Simulation summary

formula  space group  method  average distance d_avg from Si to the 8 nearest atoms [angstrom]  average distance d_avg from Ge to the 8 nearest atoms [angstrom]
Ru6Al4SiGe  C2/m  r2SCAN  2.540  2.548
Sr12SiGe3O4  Pm  r2SCAN  3.377  3.381